Simulation summary

Q: What does r2SCAN+U give for orthorhombic terbium manganite?
A: The C44 is 86.1 GPa, the C55 is 81.4 GPa and the C66 is 101 GPa.

Task: estimate the DFT (r2SCAN) result for In4AuIrSr2 (space group Amm2).
Answer: C11 87.4 GPa, C12 56.7 GPa, C13 30.1 GPa, C22 109 GPa, C23 41.1 GPa and C33 68.4 GPa

Q: What does DFT (r2SCAN) give for CdCaGe (space group P-62m)?
A: The C11 is 111 GPa, the C12 is 26.3 GPa, the C13 is 30.5 GPa, the C33 is 106 GPa and the C44 is 42.4 GPa.

Task: estimate the r2SCAN+rVV10 result for CaBa4Te5 (space group R-3m).
Answer: C11 57.3 GPa, C12 18.2 GPa, C13 25.4 GPa, C33 52.3 GPa, C44 28.2 GPa and C14 10.3 GPa

Task: estimate the DFT (r2SCAN) result for RhLa4O7 (space group C2/m).
Answer: C44 35.8 GPa, C55 56.9 GPa, C66 75.7 GPa, C15 0.0 GPa, C25 -7.7 GPa and C35 15.6 GPa

Task: estimate the DFT (r2SCAN) result for Al2In2Sr (space group I4/mmm).
Answer: C11 70.8 GPa, C12 44.7 GPa, C13 27.0 GPa, C33 111 GPa, C44 28.6 GPa and C66 23.7 GPa

Q: What does DFT (r2SCAN) give for LiMgAl3H12 (space group P21/c)?
A: The C11 is 24.1 GPa, the C12 is 9.2 GPa, the C13 is 1.9 GPa, the C22 is 33.1 GPa, the C23 is 7.6 GPa and the C33 is 18.4 GPa.

Task: estimate the DFT (r2SCAN) result for HfMo2Mn9 (space group Cm).
Answer: C44 80.4 GPa, C55 87.0 GPa, C66 77.5 GPa, C15 -0.5 GPa, C25 3.3 GPa and C35 -5.6 GPa

Task: estimate the DFT (r2SCAN) result for NbYGe (space group P4/nmm).
Answer: C11 155 GPa, C12 120 GPa, C13 56.1 GPa, C33 187 GPa, C44 68.9 GPa and C66 105 GPa

Task: estimate the r2SCAN+rVV10 result for FePS3 (iron thiophosphate) (space group C2/m).
Answer: C44 8.6 GPa, C55 8.6 GPa, C66 37.1 GPa, C15 1.9 GPa, C25 -1.8 GPa and C35 0.3 GPa

Q: What does r2SCAN+rVV10 give for SnBa2GeN (space group P21/m)?
A: The C44 is 30.4 GPa, the C55 is 18.8 GPa, the C66 is 19.4 GPa, the C15 is 2.3 GPa, the C25 is -1.0 GPa and the C35 is -0.4 GPa.

Task: estimate the r2SCAN+rVV10 result for C8H10N4NiO6S2 (space group P-1).
Answer: C24 -14.3 GPa, C25 3.5 GPa, C26 -9.5 GPa, C34 -15.3 GPa, C35 -9.0 GPa and C36 0.9 GPa

Task: estimate the DFT (r2SCAN) result for Mg2AsN3 (space group Cmc21).
Answer: C44 97.7 GPa, C55 86.7 GPa and C66 71.1 GPa

Q: What does DFT (r2SCAN) give for Zn2V3C (space group P4132)?
A: The C11 is 342 GPa, the C12 is 127 GPa and the C44 is 138 GPa.

Q: What does DFT (r2SCAN) give for InZr2HfB (space group P4/mmm)?
A: The C11 is 273 GPa, the C12 is 45.5 GPa, the C13 is 48.3 GPa, the C33 is 281 GPa, the C44 is 76.2 GPa and the C66 is 69.5 GPa.

Q: What does DFT (r2SCAN) give for CuIr2Ba (space group R3m)?
A: The C11 is 268 GPa, the C12 is 105 GPa, the C13 is 18.0 GPa, the C33 is 135 GPa, the C44 is 9.4 GPa and the C14 is 5.1 GPa.

Task: estimate the DFT (r2SCAN) result for La2AgF8 (space group C2/m).
Answer: C11 117 GPa, C12 52.7 GPa, C13 -3.0 GPa, C22 125 GPa, C23 -5.9 GPa and C33 69.8 GPa

Q: What does r2SCAN+rVV10 give for SnAs2Te4 (space group R-3m)?
A: The C11 is 90.9 GPa, the C12 is 22.7 GPa, the C13 is 23.6 GPa, the C33 is 34.9 GPa, the C44 is 29.9 GPa and the C14 is 14.9 GPa.

Task: estimate the DFT (r2SCAN) result for InAu6Ti (space group C2/m).
Answer: C46 -3.4 GPa

Task: estimate the DFT (r2SCAN) result for Er2Au2In (space group P4/mbm).
Answer: C11 137 GPa, C12 77.3 GPa, C13 76.4 GPa, C33 120 GPa, C44 50.2 GPa and C66 44.1 GPa

Q: What does DFT (r2SCAN) give for CoRuIr3 (space group C2/m)?
A: The C46 is -20.1 GPa.

Q: What does r2SCAN+rVV10 give for Pd(SO4)2 (space group C2/m)?
A: The C44 is 9.8 GPa, the C55 is 21.0 GPa, the C66 is 8.3 GPa, the C15 is -7.8 GPa, the C25 is -2.0 GPa and the C35 is -10.6 GPa.

Q: What does r2SCAN+rVV10 give for Sr2CaAs2 (space group P-3m1)?
A: The C11 is 67.3 GPa, the C12 is 38.5 GPa, the C13 is 28.7 GPa, the C33 is 50.6 GPa, the C44 is 29.9 GPa and the C14 is -11.9 GPa.

Q: What does DFT (r2SCAN) give for Sr4NF5 (space group Immm)?
A: The C44 is 17.3 GPa, the C55 is 33.9 GPa and the C66 is 37.4 GPa.

Task: estimate the r2SCAN+rVV10 result for C8H8Ag2N4O5S (space group P-1).
Answer: C44 12.8 GPa, C55 19.9 GPa, C66 4.2 GPa, C14 -1.3 GPa, C15 8.3 GPa and C16 -1.6 GPa

Q: What does r2SCAN+rVV10 give for HfIn2I6 (space group R-3)?
A: The C15 is 1.9 GPa.

Task: estimate the DFT (r2SCAN) result for Ca3OSe2 (space group C2/c).
Answer: C11 64.6 GPa, C12 31.1 GPa, C13 35.8 GPa, C22 111 GPa, C23 34.0 GPa and C33 102 GPa

Task: estimate the r2SCAN+rVV10 result for C10H9BrO5 (space group P-1).
Answer: C45 0.7 GPa, C46 -0.7 GPa and C56 -0.4 GPa

Task: estimate the DFT (r2SCAN) result for Ga2CuPd4Fe (space group P4/mmm) (remark: elastically unstable).
Answer: C11 268 GPa, C12 103 GPa, C13 138 GPa, C33 262 GPa, C44 68.3 GPa and C66 -2.0 GPa

Task: estimate the DFT (r2SCAN) result for beta-LiAsSe2.
Answer: C44 11.0 GPa, C55 19.1 GPa, C66 12.5 GPa, C15 0.6 GPa, C25 0.5 GPa and C35 -8.4 GPa

Task: estimate the DFT (r2SCAN) result for NiCoAs4 (space group P2/m).
Answer: C46 2.0 GPa

Q: What does DFT (r2SCAN) give for NiSm3Si2 (space group Pnma)?
A: The C11 is 136 GPa, the C12 is 51.3 GPa, the C13 is 49.4 GPa, the C22 is 137 GPa, the C23 is 58.5 GPa and the C33 is 96.7 GPa.